{"formula": "Ni2SiGe", "sg": "Pmc21", "case": "(010) surface, 11.3 Å film", "xc": "r²SCAN+rVV10", "remark": "doubtful: it includes the strain energy of another functional's geometry", "surface energy [J/m2]": 2.4}
{"formula": "(11-20)-oriented Ta₂AsP surface", "sg": "P-6m2", "case": "t_film = 5.0 Å", "xc": "PBEsol", "theoretical E_gap [eV]": 0.0}
{"formula": "GeBiSbTe₄", "case": "two-dimensional structure", "xc": "PBEsol", "ionization potential [eV]": 5.1}
{"formula": "SnSi₂Ge₃", "sg": "I-4m2", "xc": "PET-OMat-S (machine-learned potential)", "remark": "without LO-TO splitting", "highest Γ-point phonon frequency [cm-1]": 370}
{"formula": "defect chalcopyrite zinc indium selenide", "xc": "LDA", "C44 [GPa]": 27.82, "Voigt-Reuss-Hill Poisson ratio ν_VRH": 0.274, "aggregate compressional wave velocity V_P [km s⁻¹]": 3.448, "polycrystalline transverse sound velocity [km s⁻¹]": 1.924, "Θ_D (elastic) [K]": 216.1}
{"formula": "A15 Mo₃Ga", "case": "neutral vacancy on the Ga sublattice (VGa), 32 atoms per supercell", "xc": "PBEsol", "average outward movement of the atoms coordinating the defect site [Å]": -0.050, "maximum host-atom displacement [Å]": 0.051}
{"formula": "CdSnSb₂", "sg": "R3m", "xc": "rSCAN", "N(E) within ~0.4 eV of E_F [states/eV per atom]": 0.195}
{"formula": "PbCdSeTe", "sg": "R3m", "xc": "PBE", "lowest optical-branch frequency at the BZ center (negative for an imaginary mode) [cm-1]": 42.64}
{"formula": "(110)-oriented MgZnO₂ surface", "sg": "P4/mmm", "case": "t_film = 6.4 Å", "xc": "PBE", "ionization potential [eV]": 4.6}
{"formula": "Si₂CGe", "sg": "I-42d", "xc": "PBEsol", "atomic volume [Å3/atom]": 15}
{"formula": "Sb₂Se₂Te", "sg": "R-3m", "case": "two-dimensional structure, 1 ML", "xc": "r²SCAN+D4", "energy of cleavage [J/m2]": 0.3}
{"formula": "CoAl2", "sg": "P-3m1", "case": "(11-20) surface, 5.5 Å film", "xc": "PBEsol", "average nearest-neighbour interatomic distance [Å]": 2.364, "film thickness t from the outermost nuclear positions [Å]": 4.272, "minimum distance between any two atoms [Å]": 2.314}